First-principles data

crystal; symmetry; case; method; remark; result
reaction Cu(Me-amd)* → Cu(CH3NC(CH2)NCH3)* + H* on Al/Cu-terminated θ-CuAl2(101); -; Me-amd: N,N'-dimethylacetamidinate; harmonic transition-state theory on r²SCAN+rVV10//rev-vdW-DF2; the same calculation in rev-vdW-DF2 missed its lab check on barriers; "log10 of the forward rate coefficient in s⁻¹ at 200 °C -3.3; log10 of the forward rate coefficient in s⁻¹ at 300 °C -0.7; log10 of the forward rate coefficient in s⁻¹ at 400 °C 1.1; log10 of the reverse rate constant in s⁻¹ at 300 °C, per site at unit coverages 6.0; log10 of the reaction probability per gas-surface collision at 300 °C 0.0"
gas-phase ligand exchange Cu(dmap)2 + SiH2Cl2 → CuH(dmap) + SiHCl2OCH(CH2N(CH3)2)(CH3); -; dmap: 1-dimethylamino-2-propoxide; transition-state theory with Eckart tunneling on r²SCAN-D4//ωB97X-D3(BJ); "not checked against measurements; overstated, as the saddle lies below the reactants"; "log₁₀ of the second-order rate constant (cm³ molecule⁻¹ s⁻¹) in the infinite-pressure limit at 100 °C -12.6; log₁₀ of the second-order rate constant (cm³ molecule⁻¹ s⁻¹) in the infinite-pressure limit at 200 °C -13.4; log₁₀ of the second-order rate constant (cm³ molecule⁻¹ s⁻¹) in the infinite-pressure limit at 300 °C -14.0; log₁₀ of the second-order rate constant (cm³ molecule⁻¹ s⁻¹) in the infinite-pressure limit at 400 °C -14.3"
hexagonal boron nitride; -; carbon-carbon pair (C_N–C_N), at the measured lattice, charge -1, spin 1/2, about C2v symmetry, nucleus: N with 3 B at 1.41 to 1.45 Å, 2.58 Å from the atom with the most spin; DD-PBE0 on HSE06 geometries; -; "a_iso(¹⁴N) -1.15 MHz; ¹⁴N anisotropic hyperfine constant b (A∥ = a + 2b) -0.30 MHz; ¹⁴N nuclear quadrupole coupling constant 0.28 MHz; net spin within the atom's Voronoi cell -0.004 electrons"
H-terminated Ge(111); -; "reaction GaCl3(g) + H* → GaCl2* + HCl(g) (exchange with a surface group; the two bonds swap partners) at a surface Ge atom, slab model with a 1.25 nm² lateral cell"; RPBE//r²SCAN+rVV10; not checked against measurements; "ΔE‡ (from the adsorbed state) 1.32 eV; ΔE_TS with reactants at infinite separation as reference 1.32 eV; reverse reaction barrier relative to the adsorbed product state 0.92 eV"
Si2N2O; Cmc21; B on Si's site, net spin 2 μB at charge +1 and 1 μB at charge 0; HISS; -; "configuration-coordinate difference ΔQ between the q = +1 and q = 0 equilibrium geometries 1.17 amu^½ Å; largest single-atom relaxation between charge states +1 and 0 0.12 angstrom"
4H-carborundum; -; oxygen-germanium pair (O_C–Ge_Si), 4H polytype, charge +1, spin 1/2, on the hexagonal site of C and the quasi-cubic site of Si, about Cs symmetry, nucleus: Si with 4 C at 1.87 to 1.89 Å, 2.96 Å from the atom with the most spin, mean of 2 alike; DD-PBE0 on HSE06 geometries; the isotropic part lacks core polarization; "²⁹Si isotropic hf coupling (A_xx + A_yy + A_zz)/3 -33.5 MHz; ²⁹Si anisotropic hyperfine parameter b (with A∥ = a + 2b) -1.77 MHz"
InAlP₂ (P-4m2) with 6.25% of the P sites occupied by S (1.4×10²¹ cm⁻³); -; ordered alloy phase, periodic dopants in the neutral charge state, undoped r2SCAN lattice vectors, spin-orbit effects omitted; HSE06 on r²SCAN geometries; this method missed its lab check; "optical effective mass of the undoped host in the rigid-band approximation at the same electron concentration 0.438 mₑ; unscreened ħω_p (undoped host, rigid bands, same electron concentration) 2.07 eV"
m-hafnium(IV) oxide; -; copper-scandium pair (Cuᵢ–Sc_Hf), M_tot = 1 μ_B at q = -1, M_tot = 0 μ_B at q = -2; DD-r²SCAN; "one charge is never the lowest (negative U); such values missed their lab check"; "vertical transition energy for radiative electron capture, initial charge state -1 0.18 eV; Franck-Condon photoionization energy for electron release from charge -2 2.17 eV"
reaction of HF with SiH₂(GeH₃)–GeH₃ (model compound for SiGe) that cleaves the Si–Ge linkage in aqueous solution; -; +1 explicit H2O, [etchant] = 1 M, associative route; DLPNO-CCSD(T)/CBS//B3LYP-D4 plus ωB97M-V/SMD solvation; "this method missed its lab check; no saddle was found, so a constrained structure stands in for it; in ωB97M-V/SMD it lies below a neighboring minimum, so is no barrier from that side"; G_rel of the Si–F bond-forming, H-transfer transition state TS1 (25 °C, zero at separated reactants) 138.8 kJ mol⁻¹
hydrolytic cleavage of the Si–O bond in aqueous Si(OH)₃-OH; -; no additional explicit H2O molecules, 1 mol/L etchant, associative route; r²SCAN-D4/SMD//B3LYP-D4; "this method missed its lab check; the change with temperature is unreliable"; "log10 k (Eyring, per bond, k in s⁻¹, 80 °C, pure water) -7.3; log10 k (Eyring, per bond, k in s⁻¹, 160 °C, pure water) -4.6"
bare (111)-oriented platinum surface; -; "surface Pt atom (bonded to 9 Pt, and to N of the adsorbate; 0.1 Å above the adsorbate-free surface's top heavy atom; one of 2 alike) beside the adsorbed product of the step NH3 → NH2* + H* (NH3 dissociates at a bond to H), adsorption density 0.94 nm⁻²"; r²SCAN on r²SCAN+rVV10 geometries; "the program warned about the relaxation's electronic state; the product may have lower forms"; "Bader atomic charge q(Pt) in the electronic ground state 0.14 e; Q_Bader of Pt (final state, incl. core-hole charge) 0.16 e"
bilayer of α-In2Se3-type In2Te3 (fourfold side down) with its upper layer shifted 5/12 of the cell's long diagonal from AbBcA AbBcA stacking; -; sites lettered from the bottom, anions in capitals, AbBcA BcCaB is at 1/3; r²SCAN+rVV10; "not checked against measurements; rough, as the gap is nearly or fully closed; a layer's own planes slip at some shifts, so it may keep its form only by symmetry"; "relative stacking energy, referenced to AbBcA BcCaB 12.92 meV per unit cell; d_int (distance between the layers' facing atomic planes) 3.324 angstrom; electrostatic potential difference (vacuum above minus vacuum below) -1852.5 mV"
the reaction Ru(tmm)(CO)3* → Ru(CH2C(CH)CH2)(CO)3* + H* on Ru(10-15) precovered with 8.9 CO per nm²; -; 1.69 nm² cell, tmm: trimethylenemethane; harmonic transition-state theory on r²SCAN+rVV10//rev-vdW-DF2; "the same calculation in rev-vdW-DF2 missed its lab check on clean surfaces' barriers; may be too fast, as any rise to the separated fragments isn't counted"; base-10 logarithm of the reaction probability per incident gas molecule at 300 °C, if not blocked by the layer 0.0
Mg at the Σ11 (113)[1-10] symmetric tilt grain boundary in fcc Al; -; substituting for Al, 2.52 solute atoms per nm²; LAK + Landauer transport; "the same calculation in r2SCAN missed its lab check on pure metals' clean boundaries; may not be converged"; "additional specific resistance due to the solute 0.038 fΩ m²; area-specific resistance 0.398 fΩ m²; mean reflection coefficient for electrons 36.0 %; specific Landauer conductance (per unit area) 0.9033 ×10¹⁵ S/m²"
cubic Y2O3; Ia-3; interstitial Al, in the lowest form on its migration path; HSE06; "a rival form or path lies close; not checked against measurements"; "minimum eigenvalue of the elastic dipole tensor P(q = +1), electron chemical potential at the VBM (positive for a defect that expands the host) 4.4 eV; middle principal elastic dipole moment at charge +1, Fermi level at VBM (sign convention: positive expands the crystal) 4.4 eV; largest eigenvalue of the defect force-dipole tensor at charge +1, with the Fermi level at the valence band edge (positive when the defect expands the lattice) 18.5 eV"
GeS₂ in the amorphous state; -; reaction S-S + H2O → S-OH + H-S of one molecule with one S-S bond, one selected 2.06 Å bond with a low TS, the attacked S bonded to 1 S and 1 Ge, the leaving S bonded to 1 S and 1 Ge at 106° to the bond; PBE0-D3(BJ) on r²SCAN+rVV10 geometries; a learned potential made the glass; "theoretical band gap at Γ of the host cell before the molecule is added 2.79 eV; theoretical Γ-point electronic gap of the cell in the initial state (molecule in place, not yet reacted) 2.84 eV; theoretical transition-state band gap at Γ 2.59 eV; theoretical product-state energy gap of the cell at the Gamma point 2.87 eV"
the reaction SiH2I2* → SiH2I* + I* on Ru/Si-terminated CsCl-type RuSi(110) precovered with 5.1 I per nm²; -; 0.97 nm² cell; harmonic transition-state theory on rev-vdW-DF2; "this method missed its lab check on clean surfaces' barriers; the barrier may be too low, as DFT didn't follow the whole path"; "log10 of the forward rate coefficient in s⁻¹ at 200 °C 5.6; log10 of the forward rate coefficient in s⁻¹ at 300 °C 6.7; log10 of the forward rate coefficient in s⁻¹ at 400 °C 7.6; log10 of the reverse rate constant in s⁻¹ at 300 °C, per site at unit coverages 3.2; base-10 logarithm of the reaction probability per incident gas molecule at 300 °C, if not blocked by the layer -6.3"
quartz-type germanium(IV) oxide; -; interstitial hydrogen atom (Hᵢ), M_tot = 1 μ_B at q = 0, M_tot = 0 μ_B at q = -1; r2SCAN; "one charge is never the lowest (negative U); from an extrapolated curve; such values missed their lab check"; relaxation energy in charge state -1, from the equilibrium geometry of charge state 0 1.48 eV
amorphous In-Ga-Zn oxide (In:Ga:Zn = 1:1:2); -; "In atom (bonded to 5 O; 3.78 Å from the defect) at an O vacancy holding two H (charge 0; as two H on metals; the missing O was bonded to 1 Ga and 2 Zn; nearest metals Ga at 1.9 Å, Zn at 1.9 Å, Zn at 2.1 Å, Zn at 3.1 Å and Ga at 3.3 Å)"; r2SCAN; "such values missed their lab check, which had only other elements; a learned potential made the glass"; "indium-115 quadrupolar coupling C_Q 189 MHz; quadrupolar asymmetry 0.69"
entrance-channel complex of the protolysis RuCl₄(g) + CH₃CH(CH₃)OH(g) → Ru(CH₃CH(CH₃)O)Cl₃(g) + HCl(g); -; 2S+1 = 1; ωB97X-D3(BJ); -; "distance between the H and Cl atoms that become bonded in the reaction 2.62 angstrom; MBO of the H–Cl bond that forms in the reaction 0.00"
reaction Al(CH₃)₃* → Al(CH₃)₂* + CH₃* on Mo(110) precovered with 2.3 acac per nm²; -; 1.75 nm² cell, acac: acetylacetonate; harmonic transition-state theory on RPBE//rev-vdW-DF2; "the layer has a lower arrangement that the search missed; may be too fast, as any rise to the separated fragments isn't counted"; base-10 logarithm of the reaction probability per incident gas molecule at 300 °C, if not blocked by the layer -16.7
C; Fd-3m; Mg on C's site next to a vacancy of C, net spin 1 μB at charge +1 and 0 μB at charge 0; HSE06 + one-dimensional multiphonon theory; "the spin is unsure; may be a broken-symmetry spin state; from an extrapolated curve; such values missed their lab check badly, and real capture can be far faster"; "hole trapping cross-section at room temperature, direct multiphonon mechanism, trap charge 0 before capture 1.7e-16 cm²; hole trapping cross-section at 150 K, direct multiphonon mechanism, trap charge 0 before capture 2.3e-16 cm²; hole trapping cross-section at 450 K, direct multiphonon mechanism, trap charge 0 before capture 1.5e-16 cm²; hole capture coefficient C_p at room temperature by direct multiphonon capture, initial charge state 0 2.5e-09 cm³/s; E_a of the hole-capture cross-section σ_p(T) around 300 K (initial charge state q = 0) -0.01 eV"
elementary step AlCl₃* → AlCl₂* + Cl* on IrAl(110) (Al/Ir termination) precovered with 7.8 Cl nm⁻²; -; slab area 1.02 × 10⁻¹⁴ cm² per cell; rev-vdW-DF2; "this method missed its lab check on clean surfaces' barriers; the layer rearranges into a higher form than its reference, and a lower one may exist; only an estimate, as no saddle converged; the clean surface's value is doubtful"; transition-state energy relative to that on the clean surface, both referenced to the gas phase 3.04 eV
rutile tin(IV) oxide; P4₂/mnm; zinc-tantalum pair (Zn_Sn–Ta_Sn), charge 0, spin 1/2, about Cs symmetry, nucleus: Sn with 6 O at 2.01 to 2.14 Å, 2.14 Å from the atom with the most spin; DD-PBE0 on HSE06 geometries; -; net spin within the atom's Voronoi cell -0.006 electrons
gas-phase dissociative electron attachment e⁻ + Mo(MeCp)(NO) → Mo(NO) + MeCp⁻; -; -; CCSD(T)//ωB97X-D3(BJ); "not checked against measurements; some of this molecule's thresholds have a large triples correction; a ground state's spin is unsure; spin-contaminated"; thermochemical threshold at 0 K 2.15 eV
hexagonal lanthanum sesquioxide; P3̄m1; yttrium-yttrium pair (Y_La–Y_La), ground-state structure at each charge state q; r2SCAN; not checked against measurements; "ΔV_rel (q = +1, E_F = E_V) -11.4 Å3; relaxation volume at charge +1, Fermi level at the bottom of the conduction band -11.1 Å3"
(101)-oriented α-cristobalite SiO₂ with a single-silanol surface concentration of 4.9 × 10¹⁴ cm⁻²; -; "surface O atom (bonded to Si, and to V of the adsorbate; 0.1 Å above the adsorbate-free surface's top heavy atom) beside the adsorbed product of the step O-VOCl2* + H2O → O-VOCl(OH)* + HCl (earlier: VOCl3 binds at O-H and loses Cl as HCl), adsorption density 0.61 nm⁻²"; PBEsol ΔSCF on r²SCAN+rVV10 geometries; "its lab check passed, but had no case like this; the product may have lower forms"; "O 1s binding energy (referenced to the vacuum level of the adsorbate-free surface, calibrated to one measured line) 537.59 eV; O 1s binding energy shift relative to the substrate peak -0.35 eV"
W-doped cubic SrTiO₃ (Pm-3m) with 3.7% of the Ti sites substituted (6.2×10²⁰ cm⁻³); -; neutral dopants in a periodic supercell, undoped r2SCAN lattice parameters, without SOC; LAK on r²SCAN geometries; not checked against measurements; "ΔE of the lowest split CBM level (doped minus undoped) -0.047 eV; spectral weight of the lowest level of the split conduction band edge 70 %; shift with doping of the next-to-lowest level of the split conduction band minimum (CBM) 0.114 eV; spectral weight carried by the second-lowest level arising from the conduction-band-edge splitting 29 %"
reaction AlH3(N(CH3)3)* → AlH3* + N(CH3)3* on Al/Sc-terminated Al3Sc(111) precovered with 2.5 (MeCp) per nm²; -; slab area 2.03 × 10⁻¹⁴ cm² per cell; r²SCAN+rVV10//rev-vdW-DF2; "the same calculation in rev-vdW-DF2 missed its lab check on clean surfaces' barriers; the surface itself rearranges; the layer rearranges into a higher form than its reference, and a lower one may exist; may include a further rebuilding of the surface; it binds differently on the clean surface; the clean surface's cell may differ in width"; transition-state energy relative to that on the clean surface, both referenced to the gas phase 0.51 eV
gaseous AsMe2(SiMe3); -; name: dimethyl(trimethylsilyl)arsine; G0W0@ωB97X-D3(BJ)//ωB97X-D3(BJ); not checked against measurements; "binding energy of occupied level 12 counted down from the HOMO, degenerate levels counted once 22.0 eV; binding energy of occupied level 13 counted down from the HOMO, degenerate levels counted once 22.8 eV; binding energy of occupied level 14 counted down from the HOMO, degenerate levels counted once 23.2 eV"
Al,Sc-codoped m-HfO₂ (P21/c), 3.12% Al and 3.12% Sc per cation site, compensating V_O on 1.56% of O sites; -; zero external stress, random alloy modelled by one Hf₃₀AlScO₆₃ SQS; HSE06; -; "average clamped static dielectric constant 17.0; lowest eigenvalue of the clamped static dielectric tensor 14.8; intermediate principal value of the clamped static dielectric tensor 17.7; highest principal static k value at fixed strain 18.5"
monoclinic-phase HfO₂(001) capacitor with Ti₃AlC(001) electrodes; -; "Ti vacancy (in the electrode's outer plane; nearest its centre are C at 2.1 Å, Al at 2.4 Å and Al at 2.6 Å) in a stack"; PBEsol on r²SCAN geometries; "atoms' shifts narrowly missed their lab check; one small model of the interface; atoms move off their sites; the stack's own moments are left out"; "defect-induced initial-state O 1s CLS of a single atom at 3.9 Å from the centre of the defect 0.20 eV; defect-induced initial-state Ti 2p CLS of a single atom at 4.0 Å from the centre of the defect -0.08 eV; defect-induced initial-state Hf 4f CLS of a single atom at 4.1 Å from the centre of the defect -0.24 eV"